Calculated properties

[RPBE//rev-vdW-DF2] reaction Rh(EtCp)(chd)* + O* → Rh(cyclo[C(CHCH3)CHCHCHCH])(chd)* + OH* on Rh(100), chd: 1,3-cyclohexadiene (remark: this method puts whole depositions too far uphill; a bond is so stretched that an adsorbate may be little more than its pieces; an adsorbate's ring lies on the surface, and has nearly left its metal): reaction energy (each species adsorbed separately) = -2.00 eV
[r²SCAN] amorphous ternary oxide containing indium and zinc in a mole ratio of 1 to 5, In atom (neighbours O at 2.02, 2.08, 2.20, 2.24, 2.26 and 2.49 Å; nearest metal Zn at 2.85 Å; 2.74 Å from the defect) at interstitial H (charge +1; as a hydroxyl; nearest metals Zn at 2.4 Å, Zn at 2.4 Å, Zn at 2.6 Å, Zn at 2.6 Å and In at 2.7 Å) (remark: not checked against measurements; a learned potential made the glass; without the cell's charged background, about 0.2 eV higher per unit of positive charge; with the core hole its sign may differ): initial-state In 1s binding-energy shift (relative to its element's mean in the defect-free film) = -0.15 eV, initial-state In 1s binding-energy shift (relative to the same atom without the defect) = 0.19 eV
[GGA-PBEsol] monoclinic (P21/c) Hf0.5Zr0.5O2 with Ga on 9.38% of the cation sites and V on 9.38% of the cation sites, stress-free, one quasi-random Hf13Zr13Ga3V3O64 cell (remark: not checked against measurements): energy relative to the polar Pca21 phase = -45.0 meV per formula unit
[HSE] monoclinic ZrO2, Hf dopant on a Zr site next to an Y dopant on a Zr site, charge +1, spin 1, about C1 symmetry, nucleus: Zr with 7 O at 2.09 to 2.18 Å, 2.18 Å from the atom with the most spin: net spin on the atom (in its Voronoi cell) = -0.035 electrons, net s spin on the atom (in its PAW sphere) = -0.006 electrons, net p spin on the atom (in its PAW sphere) = -0.002 electrons, net d spin on the atom (in its PAW sphere) = -0.026 electrons